Computed values

Fe<sub>2</sub>CoZn [P4/mmm] by DFT-PBE => calculated VBM–CBM gap 0.00 eV
Fe4Pd2AlBi [#160] by r2SCAN+rVV10 => calculated VBM–CBM gap 0.00 eV
AlTaO<sub>4</sub> (aluminum orthotantalate) [P2/c] by HSE06@PBE => calculated VBM–CBM gap 5.44 eV
PtNi<sub>5</sub> [Cmmm], ferromagnetic (100) planes stacked antiferromagnetically by DFT-PBEsol => calculated VBM–CBM gap 0.00 eV
Sb<sub>2</sub>S<sub>3</sub> (diantimony trisulfide) [R-3m] by r2SCAN+D3(BJ) => calculated VBM–CBM gap 0.54 eV [measured: Sb2S3 (Pnma): band gap 1.62 eV]
Cs<sub>4</sub>BiTaCl<sub>12</sub> [R-3m], +0.5% (0001) biaxial strain by WC => calculated VBM–CBM gap 1.07 eV
SC16 aluminium arsenide by B3LYP => calculated VBM–CBM gap 1.50 eV [measured: AlAs (phase not stated): band gap 2.23 eV (4 K, indirect)]
BiSbSe<sub>3</sub> [Cm] by DFT-HSE06 (remark: doubtful: the step to a band edge, which was taken from another method's bands, may not hold here) => calculated VBM–CBM gap 0.53 eV
TiSi<sub>2</sub>O<sub>6</sub> [C2], -1% (100) biaxial strain by HSE06+D3(BJ)-ATM => calculated VBM–CBM gap 6.13 eV
SnC (tin monocarbide) [R3m] by DFT (LDA) => calculated VBM–CBM gap 0.00 eV
GeSi3O8 [Cmmm] by DFT-PBE => calculated VBM–CBM gap 3.91 eV
SrAl<sub>2</sub>B<sub>2</sub>O<sub>7</sub> [R32] by DFT-r2SCAN => calculated VBM–CBM gap 5.25 eV